DFT results

Calculations on Na3LiBr4 (P-43m, cubic) with r²SCAN yield a formation energy of -1.81 eV per atom.

With r²SCAN+D3(BJ), we obtain for Mg2SbSe2 (P63/mmc, hexagonal) a formation energy of -0.54 eV per atom.